formula	symmetry	case	theory	result
Nb$_{3}$Hf$_{2}$C$_{2}$N$_{3}$	No. 12	-	DFT (PBEsol)	DOS near E$_{F}$ (about ±0.2 eV) 0.379 states/eV per atom; isotropic shear modulus μ (Hill approximation) 171.0 GPa; polycrystalline Young's modulus (Hill) 428.8 GPa; Poisson's ratio (Hill) 0.254; polycrystalline longitudinal sound velocity 7.044 km/s; polycrystalline shear wave velocity 4.047 km/s
Ni$_{2}$CoV$_{3}$Si$_{3}$(11$\bar{2}$0) slab	No. 156	7.4 Å thick film	SOGGA	DOS near E$_{F}$ (about ±0.2 eV) 0.830 states/eV per atom
ZnMoNb$_{2}$(110) slab	No. 123	4.6 Å thick film	HSE06 hybrid DFT	DOS near E$_{F}$ (about ±0.2 eV) 1.073 states/eV per atom
ZnAg$_{5}$Mg$_{4}$	No. 123	-	DFT (PBEsol)	DOS near E$_{F}$ (about ±0.2 eV) 0.258 states/eV per atom